First-principles data

Mg₃ZnSi₄O₁₂ (C2, #5) / r2SCAN+D3(BJ)-ATM / average volume per atom: 13.8 Å³/atom
CoNiAl₂ (P4/mmm, #123) / GGA-PBE / electronic density of states near the Fermi level (within about 0.2 eV): 0.565 states/eV per atom / average Fermi velocity: 3.560 10⁵ m/s
RhCo (R-3m), (10-10) surface, 3.8 Å film / GGA-PBE / net magnetization: 1.38 Bohr magnetons per atom
ordered CoGe₀.₅Si₀.₅ (P2₁, #4), (001) surface plane, slab thickness = 17.9 Å / GGA-PBE (remark: doubtful: it includes the strain energy of another functional's geometry) / surface energy per unit area: 1.78 J m-2
ordered Sn₀.₅Ge₀.₅ (P3m1, #156), (112̄0) surface plane, hydrogen-terminated film, 4.3 Å thick / DFT-LDA / VBM depth below vacuum: 5.06 eV
La₂SO₆ (C2/c, #15), (001) surface plane, slab thickness = 7.9 Å / GGA-PBE (remark: doubtful: it includes the strain energy of another functional's geometry) / surface energy per unit area: 0.82 J m-2
In₃GaTe₂Se₂ (C2, #5) / r²SCAN / shortest interatomic distance d_min: 2.443 angstrom
CSi2 (Imma), (110) surface, 5.1 Å film / GGA-PBEsol / surface energy per unit area: 1.27 J m-2
Ti3Nb2N5 (C2/m), C substituting for N (site 3 of 3), 1 in 15 / GGA-PBEsol / electronic density of states near the Fermi level (within about 0.4 eV): 0.412 states/eV per atom
ZrHfS3Se (P3m1), As substituting for Se, 1 in 4 / PBE+D3(BJ) / calculated energy of the lowest unoccupied state relative to the highest occupied state: 0.000 eV
ZrTiN (Cmmm), (010) surface, 11.5 Å film / DFT-LDA / electronic density of states near the Fermi level (within about 0.2 eV): 0.905 states/eV per atom
CoIr₃Si₄ (Pm, #6) / rSCAN (remark: doubtful: it includes the strain energy of another functional's geometry) / excess enthalpy over a mechanical mixture of Pnma IrSi and Pnma CoSi: 8.892 meV/atom
Ta₃V₃B₄ (P2/m, #10), N_B defect (site 1 of 2), 12.5% N doping / r2SCAN+D3(BJ)-ATM+SOC / electronic density of states near the Fermi level (within about 0.4 eV): 0.303 states/eV per atom
AlInGa₄P₃As₃ (P1, #1) / r²SCAN / average volume per atom: 22.4 Å³/atom
InGaP2 (P3m1), (11-20) surface, 4.0 Å film / PBEsol+D3 / VBM depth below vacuum: 5.68 eV
CaCl2 (R-3m), sheet, 3 layers / HSE06@PBE / VBM depth below vacuum: 8.92 eV